{"formula": "TiCaP₂O₈", "sg": "C2/m", "xc": "r2SCAN", "onset of strong absorption (10 per μm) [eV]": 3.526, "reflectance at 589 nm [%]": 10.75, "refractive index at 589 nm": 1.976, "extinction coefficient at 589 nm": 0.000, "refractive index at 193 nm": 1.716, "extinction coefficient at 193 nm": 0.443}
{"formula": "Ag₂Te₃", "sg": "R-3m", "xc": "LDA", "volume [Å³ per atom]": 24.7}
{"formula": "CaNaAs", "sg": "F-43m", "xc": "r2SCAN", "energy of formation [eV per atom]": -1.05}
{"formula": "InTi₂Hf₂", "sg": "Pmmm", "case": "-1% equibiaxial strain in (001)", "xc": "r2SCAN", "longest distance from Hf to its first shell of neighbours [Å]": 3.337, "strain normal to the (001) plane [%]": 1.016}
{"formula": "Ga₂ZnTi", "sg": "P4/mmm", "xc": "optB86b-vdW", "density of states within about 0.2 eV of the Fermi level [states/eV per atom]": 0.293, "mean Fermi velocity [10⁵ m/s]": 6.532}
{"formula": "C₆H₅FN₂", "sg": "P-1", "xc": "HSE06+D3(BJ)", "computed band gap [eV]": 4.57}
{"formula": "CsGaBr6", "sg": "P1", "xc": "r2SCAN", "volume [Å³ per atom]": 40.1}
{"formula": "CrWPt6", "sg": "P-6m2", "xc": "r2SCAN", "density [g/cm³]": 19.34, "lattice constant a [Å]": 5.521, "lattice constant c [Å]": 4.576, "mean distance from the W site to its 12 nearest neighbours [Å]": 2.766}
{"formula": "BiInCs₂Br₆", "sg": "Fm-3m", "case": "+2% equibiaxial strain in (001)", "xc": "PBEsol", "hole mass (harmonic mean over directions) [m_e]": 0.061, "energy relative to the unstrained cell [meV/atom]": 4.063, "mean in-plane stress, positive in tension [GPa]": 0.807}
{"formula": "Sb2CrO2S3", "sg": "I4/mmm", "case": "no spin", "xc": "rev-vdW-DF2", "density of states within about 0.4 eV of the Fermi level [states/eV per atom]": 0.839}
{"formula": "Ga₃PdSr₂", "sg": "P-6m2", "xc": "PET-MAD-S 1.6 (machine-learned potential)", "volume [Å³ per atom]": 25.1}
{"formula": "Cu₂SiSe₄", "sg": "I-42m", "xc": "PBEsol", "computed band gap [eV]": 0.00}